Calculated properties

Calculations on Ag2Ga(10-10) (No. 189) (20.3 Å film) with DFT-PBE yield a surface energy γ of 0.76 J/m2.

With DFT-PBEsol, we obtain for the (010) surface of Ru2PtNi (C2/m) (8.1 Å film) (remark: doubtful: it includes the strain energy of another functional's geometry) a surface energy γ of 2.78 J/m2.

Calculations on ordered Cs0.5Rb0.5O(100) (No. 44) (8.4 Å film) with SevenNet-0 (machine-learned potential) yield a surface energy γ of 0.29 J/m2.

With PET-OMat-S (machine-learned potential), we obtain for the (010) surface of NiAl2 (P21/m) (4.2 Å film) a surface energy γ of 1.39 J/m2.

With SevenNet-l3i5 (machine-learned potential), we obtain for Ni5CuAl6(010) (No. 65) (18.3 Å film) a surface energy γ of 1.53 J/m2.

Calculations on NbW2Mo3(100) (No. 12) (19.0 Å film) with DFT (r2SCAN) yield a surface energy γ of 3.91 J/m2.

With PET-OMAD-S+D3(BJ) (machine-learned potential), we obtain for AlBN2(11-20) (No. 156) (5.7 Å film) a surface energy γ of 1.27 J/m2.

With DFT-PBEsol, we obtain for AuCu3-type ScIn3(111) (7.7 Å film) a surface energy γ of 0.78 J/m2.